Computed values

Calculations on orthorhombic ZnErCsTe3 [Cmcm, #63] with HSEsol yield an optical dielectric constant of 5.97, a lowest zone-centre optical mode frequency of 26 cm-1 and a highest zone-centre vibrational frequency including the LO shift of 201 cm-1.
With DFT-r2SCAN, we obtain for a (10-1)-oriented surface of monoclinic Zr4HfN [C2/c, #15] an E_surf of 2.1 J/m².
With DFT-r2SCAN, we obtain for La2MoN3 [Immm] a smallest eigenvalue of the plasma frequency tensor of 2.23 eV, a middle principal plasma frequency normalised by the highest of 0.81, a solar absorptivity of a planar surface of 58 %, a visible light transmittance of a film 10 nm thick of 46 %, a −ε′/ε″ (633 nm) of 0.00 and a power reflection coefficient at 633 nm of 47 %.
With isotropic Eliashberg theory in PBEsol, we obtain for hexagonal GaSc3N2 [P63/mmc, #194] an isotropic Eliashberg Tc of 2.4 K.
Calculations on rhombohedral Zn4KP3 [R-3m, #166] with r²SCAN+rVV10 yield a ρ_calc of 4.16 g cm⁻³, a decomposition energy ΔEd (compound minus competing phases) of -3 meV per atom and a cohesion energy of 2.68 eV/atom.
With DFT-r2SCAN, we obtain for monoclinic MoCaSr2O6 [P21/c, #14] a lattice thermal conductivity along the a axis at 300 K from the Boltzmann transport equation with r2SCAN of 2.18 W m⁻¹ K⁻¹, a b-axis κl at T = 300 K obtained by solving the BTE with the r²SCAN functional of 2.16 W m⁻¹ K⁻¹, a lattice thermal conductivity along the c axis at 300 K (BTE, r2SCAN) of 2.53 W m⁻¹ K⁻¹, a phonon mean-free-path at a normalised accumulated thermal conductivity of 0.5 at 300 K (Peierls–Boltzmann equation, r²SCAN) of 25.9 nm, an isotopically pure average lattice thermal conductivity at 300 K (r2SCAN, BTE) of 2.32 W m⁻¹ K⁻¹ and a Γ_4ph/Γ_total of heat-carrying phonons at 300 K (r2SCAN, BTE) of 10.4 %.
With DFT-r2SCAN, we obtain for cubic GaPdNb6 [Pm-3, #200] (remark: the magnetic order is undecided) a maximum local magnetic moment of 0.16 μB, a μ_0M_s of 0.15 T, a magnitude of the spin polarization at the Fermi level of 18 % and a ferromagnetic stabilization energy relative to the lowest competing magnetic order of 3 meV per magnetic atom.
With r²SCAN+U, we obtain for Li4Mo3O8 [C2] a ρ_calc of 4.55 g cm⁻³ and a decomposition energy ΔEd (compound minus competing phases) of 68 meV per atom.
With DFT-r2SCAN, we obtain for HfNF [P21/c] a lattice thermal conductivity along the a axis at 300 K from the Boltzmann transport equation with r2SCAN of 3.61 W m⁻¹ K⁻¹, a b-axis κl at T = 300 K obtained by solving the BTE with the r²SCAN functional of 6.52 W m⁻¹ K⁻¹, a lattice thermal conductivity along the c axis at 300 K (BTE, r2SCAN) of 8.15 W m⁻¹ K⁻¹, a phonon mean-free-path at a normalised accumulated thermal conductivity of 0.5 at 300 K (Peierls–Boltzmann equation, r²SCAN) of 8.0 nm, an isotopically pure average lattice thermal conductivity at 300 K (r2SCAN, BTE) of 6.14 W m⁻¹ K⁻¹ and a Γ_4ph/Γ_total of heat-carrying phonons at 300 K (r2SCAN, BTE) of 8.5 %.
Calculations on GaAlN2 [Pna21] (temperature: 600, bands: hse06, carriers: holes, doping: 19) with phonons at Γ and the response to a field (r²SCAN) yield a zero-frequency dielectric constant ε(0) given to AMSET of 9.0 and an effective polar optical phonon energy of 99 meV.
With r²SCAN+U, we obtain for orthorhombic Ti4Fe2MgCaO12 [Immm, #71] a calculated Eg^dir of 1.57 eV.
Calculations on GdTa4O12 [Pm] with DFT-r2SCAN yield a mean atomic volume of 14 Å^3/atom.
Calculations on hexagonal Cd4SrLi [P-6m2, #187] with DFT-r2SCAN yield a G-modulus of 21 GPa and a Young modulus of 54 GPa.
Calculations on monoclinic BiAgBaSe3 [P21/c, #14] with DFT-HSE06 yield a mean atomic volume of 29 Å^3/atom.
Calculations on cubic Zn3MgSe4 [P-43m, #215] with DFT-r2SCAN yield a calculated E_gap of 2.1 eV.
Calculations on monoclinic InMg2SbN4 [Pc, #7] (temperature: 300) with DFT-HSE06 yield a κL,c (300 K, BTE, HSE06) of 43.00 W m⁻¹ K⁻¹.